crystal	method	Sc-Cl distance in the transition state (breaking bond) [Å]	Al-Cl distance in the transition state (forming bond) [Å]	magnitude of the transition state's imaginary frequency (rigid slab) [cm-1]	net Bader charge on the adsorbate in the transition state [e]	zero-point correction to the forward barrier [eV]
reaction Al(N(CH3)2)3* + ScCp2Cl* → Al(N(CH3)2)3Cl* + ScCp2* on Al/Sc-terminated Al3Sc(111)	rev-vdW-DF2	4.05	2.70	51	-1.00	0.00